Simulation summary

At the r2SCAN level, YSc3C2Se2 [P3m1] (on the lattice of YSc3C2S2) shows a calculated energy gap of 0.00 eV.
At the PBEsol level, Ba1 Ni2 P2 [I4/mmm] (ε_biax = +3.6% in the (001) plane) shows a calculated energy gap of 0.00 eV. Experimentally, unstrained Ba1 Ni2 P2 (122 type, I4/mmm) has a band gap of 0 eV (a metal, no gap).
According to LDA, NiAuSn [I4/mmm] (+1.5% uniaxial strain along [100]) has a calculated energy gap of 0.00 eV.
At the HSEsol level, ordered Ge0.1Si0.9 [R3m] shows a calculated energy gap of 0.98 eV.